Computed values

compound	space group	theory	result
MoNi12Zn3	P4/mmm	DFT-r2SCAN	density 9.28 g/cc; formation energy with respect to competing phases 12 meV per atom; E_coh 4.22 eV atom⁻¹; DOS(EF) 0.61 per eV per atom
ordered Ge0.2Si0.8C	P63mc, No. 186	r²SCAN+rVV10	density 3.83 g/cc; formation energy with respect to competing phases 83 meV per atom; E_coh 6.36 eV atom⁻¹